r2SCAN meta-GGA run on Sc2ZrIn3 in P4/mmm finished: second-order elastic constant C11 = 126 GPa, second-order elastic constant C12 = 54.0 GPa, second-order elastic constant C13 = 62.1 GPa, second-order elastic constant C33 = 123 GPa, second-order elastic constant C44 = 67.6 GPa, second-order elastic constant C66 = 44.0 GPa
r2SCAN+rVV10 run on C10H15N3OS in P-1 finished: second-order elastic constant C11 = 23.1 GPa, second-order elastic constant C12 = 8.1 GPa, second-order elastic constant C13 = 9.5 GPa, second-order elastic constant C22 = 24.2 GPa, second-order elastic constant C23 = 10.2 GPa, second-order elastic constant C33 = 19.6 GPa
r2SCAN meta-GGA run on La2TaIr4Si3 in P-4m2 finished: second-order elastic constant C11 = 234 GPa, second-order elastic constant C12 = 162 GPa, second-order elastic constant C13 = 138 GPa, second-order elastic constant C33 = 232 GPa, second-order elastic constant C44 = 74.0 GPa, second-order elastic constant C66 = 82.2 GPa
r2SCAN meta-GGA run on Sr2Ir2Si2B in C2/m finished: second-order elastic constant C44 = 50.4 GPa, second-order elastic constant C55 = 34.0 GPa, second-order elastic constant C66 = 35.2 GPa, second-order elastic constant C15 = 1.5 GPa, second-order elastic constant C25 = 10.0 GPa, second-order elastic constant C35 = -24.3 GPa
r2SCAN meta-GGA run on Zr3PtC in Cmcm finished: second-order elastic constant C44 = 67.4 GPa, second-order elastic constant C55 = 89.5 GPa, second-order elastic constant C66 = 92.1 GPa
r2SCAN meta-GGA run on Pr2Zn5Sn in Cmcm finished: second-order elastic constant C11 = 142 GPa, second-order elastic constant C12 = 38.8 GPa, second-order elastic constant C13 = 49.0 GPa, second-order elastic constant C22 = 145 GPa, second-order elastic constant C23 = 31.0 GPa, second-order elastic constant C33 = 153 GPa
r2SCAN meta-GGA run on BaSn2F6 in C2/c finished: second-order elastic constant C44 = 10.6 GPa, second-order elastic constant C55 = 16.0 GPa, second-order elastic constant C66 = 17.2 GPa, second-order elastic constant C15 = 5.8 GPa, second-order elastic constant C25 = -5.8 GPa, second-order elastic constant C35 = 9.9 GPa
r2SCAN meta-GGA run on LaRhAsF in P4/nmm finished: second-order elastic constant C11 = 204 GPa, second-order elastic constant C12 = 92.5 GPa, second-order elastic constant C13 = 85.7 GPa, second-order elastic constant C33 = 157 GPa, second-order elastic constant C44 = 72.1 GPa, second-order elastic constant C66 = 86.6 GPa